Calculated properties

The B step (close-packed, with a triangular microfacet) on the Ti-ended (111) surface of TiN (space group Fm-3m) (unreconstructed, one layer high, from the vicinal (332) surface with terraces 13.8 Å wide, second lowest-energy edge termination in PBEsol at midway chemical potentials, whose least coordinated atom is Ti with 2 neighbours, with 0.33 fewer N atoms per period than the crystal and its terraces would have) was studied in LDA on rescaled PBEsol geometries (remark: such dipoles came out smaller than the few measured ones), where its step dipole moment per repeat unit (positive when it reduces the work function) equals 0.493 D. The step edge parallel to [-12-10] between (10-10) terraces of Co (space group P6<sub>3</sub>/mmc, No. 194) ((30-31) vicinal slab, no reconstruction, step height 1 layer, terrace width 11.9 Å, short first interlayer spacing on the terrace, second-lowest-energy step-edge termination (PBEsol), minimum coordination number 6 at Co) was studied in LDA on rescaled PBEsol geometries (remark: such dipoles came out smaller than the few measured ones), where its step dipole moment per repeat unit (positive when it reduces the work function) equals 0.203 D.